Calculated properties

Ta<sub>3</sub>Au<sub>7</sub>Cd<sub>6</sub> in P4/mmm, #123 by r²SCAN+rVV10 -> ΔH<sub>f</sub> -0.2 eV atom⁻¹
LaYCF in R3m, #160 by r2SCAN -> ΔH<sub>f</sub> -1.7 eV atom⁻¹
beta-VO(PO<sub>4</sub>) in Pnma, #62 by r2SCAN -> ΔH<sub>f</sub> -2.4 eV atom⁻¹; vs experimental value: VO(PO4) (phase not stated): formation enthalpy = -1658.5 kJ/mol, or -2.4556 eV/atom (298 K)
LaGaO<sub>3</sub> in Imma, #74 by r2SCAN -> ΔH<sub>f</sub> -3.0 eV atom⁻¹
LiGaO2 in P-4m2 by r²SCAN+rVV10 -> ΔH<sub>f</sub> -2.2 eV atom⁻¹
Nb<sub>4</sub>CoBe in P4/mbm, #127 by r2SCAN -> ΔH<sub>f</sub> -0.1 eV atom⁻¹
LaB<sub>2</sub>C<sub>4</sub> in C2/c, #15 by r2SCAN -> ΔH<sub>f</sub> -0.3 eV atom⁻¹
SiH<sub>2</sub> in Pnma, #62 by r²SCAN+rVV10 -> ΔH<sub>f</sub> 0.0 eV atom⁻¹
K<sub>8</sub>Sb<sub>2</sub>S<sub>9</sub> in P-3m1, #164 by r2SCAN -> ΔH<sub>f</sub> -1.0 eV atom⁻¹
LiRh<sub>3</sub> in P-6m2, #187 by r2SCAN -> ΔH<sub>f</sub> 0.0 eV atom⁻¹
InTeI in Pnnm by HSE06+D3 -> ΔH<sub>f</sub> -0.5 eV atom⁻¹
KMgAs in P4/nmm, #129 by r²SCAN+rVV10 -> ΔH<sub>f</sub> -0.9 eV atom⁻¹
KPF<sub>6</sub> in R-3, #148 by r²SCAN+rVV10 -> ΔH<sub>f</sub> -3.1 eV atom⁻¹; vs experimental value: KPF6 (phase not stated): formation enthalpy = -2350.6 kJ/mol, or -3.0453 eV/atom
KLiCd<sub>2</sub>As<sub>2</sub> in P-3m1, #164 by r2SCAN -> ΔH<sub>f</sub> -0.5 eV atom⁻¹
Pd<sub>3</sub>In<sub>2</sub>S<sub>2</sub> in R-3m, #166 by r2SCAN -> ΔH<sub>f</sub> -0.5 eV atom⁻¹
NaZnP in P4/nmm by HSE06 -> ΔH<sub>f</sub> -0.5 eV atom⁻¹
Na₂GaAlSi₂O₈ in P2₁ by r2SCAN -> ΔH<sub>f</sub> -2.7 eV atom⁻¹
Rb<sub>4</sub>V<sub>2</sub>O<sub>7</sub> in P-3m1, #164 by r2SCAN -> ΔH<sub>f</sub> -2.4 eV atom⁻¹
Ca2BrF2 in R-3m by optB86b-vdW -> ΔH<sub>f</sub> -3.0 eV atom⁻¹
Hg2SCN in C2/m by optB88-vdW -> ΔH<sub>f</sub> 0.2 eV atom⁻¹
Mg<sub>2</sub>Hg<sub>2</sub>Al in I4mm, #107 by r2SCAN -> ΔH<sub>f</sub> -0.1 eV atom⁻¹
LaPdSi in P213 by PBEsol -> ΔH<sub>f</sub> -0.9 eV atom⁻¹
ZnBr<sub>3</sub>Cl in Pmma, #51 by r²SCAN+rVV10 -> ΔH<sub>f</sub> -0.7 eV atom⁻¹
BaZn2Al2 in P4/nmm by r2SCAN -> ΔH<sub>f</sub> -0.3 eV atom⁻¹
RbZn<sub>2</sub>PPo in I4mm, #107 by r2SCAN -> ΔH<sub>f</sub> -0.5 eV atom⁻¹
Pt2Cu2Ga in I4/mmm by r2SCAN -> ΔH<sub>f</sub> -0.4 eV atom⁻¹
Na<sub>2</sub>AuAs in Cmcm, #63 by r²SCAN+rVV10 -> ΔH<sub>f</sub> -0.6 eV atom⁻¹
Bi<sub>4</sub>AlB<sub>11</sub>S<sub>24</sub> in P1, #1 by r²SCAN+rVV10 -> ΔH<sub>f</sub> -0.5 eV atom⁻¹
HgCdAsBr in Pmma, #51 by r²SCAN+D4 -> ΔH<sub>f</sub> -0.4 eV atom⁻¹
NaSiAs in P6<sub>3</sub>mc, #186 by r2SCAN -> ΔH<sub>f</sub> -0.3 eV atom⁻¹
ZrTc<sub>2</sub>Sn in Fm-3m, #225 by PBE -> ΔH<sub>f</sub> -0.2 eV atom⁻¹
BiMnMoTe<sub>4</sub> in R3m, #160 by r²SCAN+rVV10 -> ΔH<sub>f</sub> -0.2 eV atom⁻¹